Within PET-OMat-S (machine-learned potential), Zn2STe [P3m1] (+1.2% biaxial strain in the (11-20) plane) is found to have a volume per atom of 25.1 Å3/atom.

cubic Hf2RhZn [Fm-3m, cubic] was studied in optPBE-vdW, where its volume per atom equals 17.9 Å3/atom.

trigonal MgCd2Zn3Te6 [P3m1, trigonal] was studied in MACE-MPA-0 (machine-learned potential), where its volume per atom equals 32.9 Å3/atom.

Within PBEsol, monoclinic Ca3YSc2Pt6 [C2, monoclinic] is found to have a volume per atom of 20.5 Å3/atom.